{"formula": "dehydrated amorphous SiO2 with strained, exposed Si sites and 1.4 free OH/nm²", "case": "C atom (in C2H4O; bonded to H, O and C, and to O of the surface) of reacted MeCHO (inserted into a surface Si-O bond), at a coverage of 0.69/nm²", "xc": "PBEsol ΔSCF on r²SCAN+rVV10 geometries", "remark": "its lab check passed, but had no case like this; one small patch, and a learned potential made the glass; the surface is metastable, as it has a lower form; other products may be lower", "EB(C 1s) (adsorbate-free surface E_vac = 0, calibrated to one experimental line) [eV]": 293.85}
{"formula": "clean W(110)", "case": "C atom (in C4H4; bonded to H and C, and to 3 W of the surface) of reacted thiophene (split into C4H4 (on W) and S (on W)), at a coverage of 0.88/nm²", "xc": "PBEsol ΔSCF on r²SCAN+rVV10 geometries", "remark": "its lab check passed, but had no case like this; other products may be lower", "carbon 1s electron binding energy below the Fermi level after calibration against a single experimental peak [eV]": 283.93}
{"formula": "bare Rh(111)", "case": "C atom (in C2H6N; bonded to 3 H and N; one of 2 alike) of reacted Sn(NMe2)4 (split into C6H18N3Sn (on Rh) and C2H6N (on Rh)), coverage 1.01 per nm²", "xc": "PBEsol ΔSCF on r²SCAN+rVV10 geometries", "remark": "its lab check passed, but had no case like this; other products may be lower", "carbon 1s electron binding energy below the Fermi level after calibration against a single experimental peak [eV]": 285.17}
{"formula": "fluorinated monoclinic HfO2(-111), with 18.3 F per nm²", "case": "C atom (bonded to 3 H and O) of intact adsorbed MeOH, coverage 0.76 per nm²", "xc": "PBEsol ΔSCF on r²SCAN+rVV10 geometries", "remark": "its lab check passed, but had no case like this; the surface is metastable, as it has a lower form; a bond of the surface opens", "EB(C 1s) (adsorbate-free surface E_vac = 0, calibrated to one experimental line) [eV]": 292.85}
{"formula": "Si0.5Ge0.5(100)-(2×1) with the dangling bond of every dimer atom saturated by one H", "case": "C atom (in C4F6; bonded to 2 C and F; one of 2 alike) of reacted hexafluorobutadiene (inserted into a surface Ge-Si bond), at a coverage of 0.82/nm²", "xc": "r²SCAN ΔSCF on r²SCAN+rVV10 geometries", "remark": "its lab check passed, but had no case like this; one random arrangement of the alloy; other products may be lower; less sure, as electrons probably drifted into a level that the hole pulls down", "EB(C 1s) (adsorbate-free surface E_vac = 0, calibrated to one experimental line) [eV]": 291.85}
{"formula": "gaseous (tert-butylimido)tris(dimethylamido)tantalum (Ta(NtBu)(NMe2)3)", "case": "C atom (bonded to N and 3 C), gas phase, single molecule", "xc": "PBEsol ΔSCF on r²SCAN+rVV10 geometries", "remark": "its lab check passed, but lacked some of these elements", "C 1s binding energy (referenced to the vacuum level, calibrated to one measured line) [eV]": 291.01, "EB(C 1s) − EB(C 1s of C bonded to 4 H in gas-phase CH4) [eV]": 0.17}
{"formula": "Si(100)-(2×1), with one OH and one H on each dimer, and every OH on the same side of the row", "case": "C atom (in C5H9N2, which has no bond to the surface; bonded to H, C and N; one of 2 alike) of reacted 1,3-dimethylimidazol-2-ylidene (turned into C5H9N2 (with H from the slab, with no bond to the surface)), coverage 0.85 per nm²", "xc": "PBEsol ΔSCF on r²SCAN+rVV10 geometries", "remark": "other products may be lower; less sure, as electrons probably drifted into a level that the hole pulls down", "EB(C 1s) (adsorbate-free surface E_vac = 0, calibrated to one experimental line) [eV]": 291.69}
{"formula": "clean Ru(0001)", "case": "C atom (bonded to H and 2 C; one of 2 alike) of intact adsorbed aniline, at a coverage of 0.99/nm²", "xc": "PBEsol ΔSCF on r²SCAN+rVV10 geometries", "remark": "its lab check passed, but had no case like this", "carbon 1s electron binding energy below the Fermi level after calibration against a single experimental peak [eV]": 284.74}
{"formula": "hydroxylated α-Al2O3(0001), with 15.3 bridging OH per nm²", "case": "C atom (in a molecule with no bond to the surface; bonded to H and 2 C; one of 5 alike) of intact adsorbed aniline, coverage 0.73 per nm²", "xc": "HSE06 ΔSCF on r²SCAN+rVV10 geometries", "EB(C 1s) (adsorbate-free surface E_vac = 0, calibrated to one experimental line) [eV]": 289.42}
{"formula": "gaseous bis(cyclopentadienyl)magnesium (MgCp2)", "case": "C atom (bonded to H, 2 C and Mg; one of 10 alike), isolated molecule", "xc": "RPBE ΔSCF on r²SCAN+rVV10 geometries", "remark": "its lab check passed, but lacked some of these elements", "C 1s binding energy (referenced to the vacuum level, calibrated to one measured line) [eV]": 289.89, "EB(C 1s) − EB(C 1s of C bonded to 4 H in gas-phase CH4) [eV]": -0.95}
{"formula": "gaseous tetrakis(tert-butoxo)titanium (Ti(OtBu)4)", "case": "C atom (bonded to 3 H and C; one of 12 alike), gas phase, single molecule", "xc": "PBEsol ΔSCF on r²SCAN+rVV10 geometries", "C 1s binding energy (referenced to the vacuum level, calibrated to one measured line) [eV]": 290.07, "EB(C 1s) − EB(C 1s of C bonded to 4 H in gas-phase CH4) [eV]": -0.77}
{"formula": "gaseous (cyclopentadienyl)tris(dimethylamido)zirconium (ZrCp(NMe2)3)", "case": "C atom (bonded to 3 H and N; one of 6 alike), gas phase, single molecule", "xc": "RPBE ΔSCF on r²SCAN+rVV10 geometries", "remark": "its lab check passed, but lacked some of these elements", "C 1s binding energy (referenced to the vacuum level, calibrated to one measured line) [eV]": 290.71, "EB(C 1s) − EB(C 1s of C bonded to 4 H in gas-phase CH4) [eV]": -0.13}
{"formula": "half-monolayer (2×1) phase of O in triply coordinated sites on Mo(110)", "case": "C atom (bonded to 3 H and N; one of 8 alike) of intact adsorbed Zr(NMe2)4, at a coverage of 0.89/nm²", "xc": "r²SCAN ΔSCF on r²SCAN+rVV10 geometries", "remark": "its lab check passed, but had no case like this; partly dissociated, with a bond stretched by over 18%", "carbon 1s electron binding energy below the Fermi level after calibration against a single experimental peak [eV]": 285.27}
{"formula": "gaseous chlorotrimethylsilane (SiMe3Cl)", "case": "C atom (bonded to 3 H and Si; one of 3 alike), gas phase, single molecule", "xc": "r²SCAN ΔSCF on r²SCAN+rVV10 geometries", "C 1s binding energy (referenced to the vacuum level, calibrated to one measured line) [eV]": 290.15, "EB(C 1s) − EB(C 1s of C bonded to 4 H in gas-phase CH4) [eV]": -0.69, "C 1s XPS shift due to initial-state effects, relative to C with 4 bonded H neighbors in CH4 vapor [eV]": 0.16, "final-state contribution to the C 1s core-level shift relative to C bonded to 4 H in gas-phase CH4 [eV]": -0.85}
{"formula": "gaseous 1,3-butadiene", "case": "C atom (bonded to H and 2 C; one of 2 alike), isolated molecule", "xc": "RPBE ΔSCF on r²SCAN+rVV10 geometries", "C 1s binding energy (referenced to the vacuum level, calibrated to one measured line) [eV]": 290.72, "EB(C 1s) − EB(C 1s of C bonded to 4 H in gas-phase CH4) [eV]": -0.12}
{"formula": "SiO2 on a 4H-SiC(11-20) substrate", "case": "mean line of the regular C atoms inside the 4H-SiC in a stack", "xc": "HSE06 ΔSCF", "remark": "one small model of the interface", "C 1s core-electron binding energy (CEBE) from the 4H-SiC VBM, with one-line calibration to experiment [eV]": 281.50}
{"formula": "bare Cu(111)", "case": "C atom (in C6H6N; bonded to N and 2 C) of the adsorbed product of the step aniline → NHPh* + H* (aniline dissociates at a bond to H), coverage 1.14 per nm²", "xc": "RPBE ΔSCF on r²SCAN+rVV10 geometries", "remark": "its lab check passed, but had no case like this; the product may have lower forms", "carbon 1s electron binding energy below the Fermi level after calibration against a single experimental peak [eV]": 285.29}
{"formula": "(0001)-oriented 4H-SiC with a single OH attached to every outermost silicon atom", "case": "C atom (bonded to 3 H and C; one of 3 alike) of intact adsorbed AlEt3, at a coverage of 1.02/nm²", "xc": "HSE06 ΔSCF on r²SCAN+rVV10 geometries", "remark": "its lab check passed, but had no case like this; an idealized termination", "EB(C 1s) (adsorbate-free surface E_vac = 0, calibrated to one experimental line) [eV]": 288.69, "ΔEB(C 1s) relative to the substrate line [eV]": 0.84}
{"formula": "Ir(111), with a quarter layer of O in fcc hollows (2×2)", "case": "C atom (bonded to H and 2 C; C-C 1.36 to 1.47 Å; one of 2 alike) of intact adsorbed MgCp2, coverage 0.98 per nm²", "xc": "RPBE ΔSCF on r²SCAN+rVV10 geometries", "remark": "its lab check passed, but had no case like this; partly dissociated, with a bond stretched by over 18%", "carbon 1s electron binding energy below the Fermi level after calibration against a single experimental peak [eV]": 283.46}
{"formula": "gaseous (3-dimethylaminopropyl)dimethylindium (InMe2(dmp))", "case": "C atom (bonded to 2 H, C and In), gas phase, single molecule", "xc": "RPBE ΔSCF on r²SCAN+rVV10 geometries", "remark": "its lab check passed, but lacked some of these elements", "C 1s binding energy (referenced to the vacuum level, calibrated to one measured line) [eV]": 288.77, "EB(C 1s) − EB(C 1s of C bonded to 4 H in gas-phase CH4) [eV]": -2.07}
{"formula": "pristine surface of amorphous InGaZnO4", "case": "C atom (in CH3AlCl; bonded to 3 H and Al) of reacted AlMe2Cl (split into CH3AlCl (on O) and CH3 (on O)), at a coverage of 0.86/nm²", "xc": "PBEsol ΔSCF on r²SCAN+rVV10 geometries", "remark": "its lab check passed, but had no case like this; one small patch, and a learned potential made the glass; other products may be lower", "EB(C 1s) (adsorbate-free surface E_vac = 0, calibrated to one experimental line) [eV]": 289.40}
{"formula": "gaseous 1-dimethylamino-2-methyl-2-propanol (Hdmamp)", "case": "C atom (bonded to 3 H and C; one of 2 alike), gas phase, single molecule", "xc": "HSE06 ΔSCF on r²SCAN+rVV10 geometries", "C 1s binding energy (referenced to the vacuum level, calibrated to one measured line) [eV]": 290.32, "EB(C 1s) − EB(C 1s of C bonded to 4 H in gas-phase CH4) [eV]": -0.52}
{"formula": "gaseous N-methylmethanimine (MeNCH2)", "case": "C atom (bonded to 2 H and N), gas phase, single molecule", "xc": "r²SCAN ΔSCF on r²SCAN+rVV10 geometries", "C 1s binding energy (referenced to the vacuum level, calibrated to one measured line) [eV]": 291.86, "EB(C 1s) − EB(C 1s of C bonded to 4 H in gas-phase CH4) [eV]": 1.02, "C 1s XPS shift due to initial-state effects, relative to C with 4 bonded H neighbors in CH4 vapor [eV]": 1.62, "final-state contribution to the C 1s core-level shift relative to C bonded to 4 H in gas-phase CH4 [eV]": -0.60}
{"formula": "clean (100) surface of TiN", "case": "C atom (bonded to 3 H and C; 2.8 Å above the adsorbate-free surface's top heavy atom; one of 2 alike) of intact adsorbed tBuCOOH, at a coverage of 0.86/nm²", "xc": "RPBE ΔSCF on r²SCAN+rVV10 geometries", "remark": "its lab check passed, but had no case like this; at best metastable, as a reacted form is lower; the hole is probably overscreened in this small cell", "carbon 1s electron binding energy below the Fermi level after calibration against a single experimental peak [eV]": 285.80}